First-principles data

Crystal; Space group; System; Theory; ΔH_f [eV per atom]
Ta5IrGa2; I4/mcm; -; DFT-r2SCAN; -0.3
MgBeCl4; Cmcm; -; r2SCAN+rVV10; -1.9
K7Ga9S16; P1; -; r2SCAN+rVV10; -1.2
B2AsP; Pna21; -; r2SCAN+rVV10; -0.3
In7AlAs8; C2; -; r2SCAN+rVV10; -0.4
Ba24N8BrF23; P1; -; r2SCANh; -2.8
K3Zn3As2P; Cmcm; -; DFT-r2SCAN; -0.6
A15 Nb3Bi; -; -; DFT-r2SCAN; 0.0
CuTa23N12; Pm; NSP calculation; DFT-r2SCAN; -1.0
Al12O17; P6_3mc; -; DFT-r2SCAN; -3.1
LiInO2; P2; -; DFT-r2SCAN; -1.9
MgCdZnAs2; P21/m; -; DFT-r2SCAN; -0.4
B2 FeCo; Pm-3m; -; BEEF-vdW; -0.1
Ni6Ag3Cd2In13; Amm2; -; DFT-r2SCAN; -0.1
Cu16Zn8InSn7HTe7Se24; Cm; -; HSEsol; -0.4
Pb18PtZr5Ti12O54; Pm; -; DFT-r2SCAN; -2.5